Computed values

r2SCAN gives Ti2RuNi2Si5 (space group I4mm) (I4mm ordering, 69% unlike pairs) a formation energy of -0.4 eV atom⁻¹.
PET-MAD-S 1.6 (machine-learned potential) predicts that Ba2HFBr2 (space group P-4m2) has a formation energy of -2.6 eV atom⁻¹.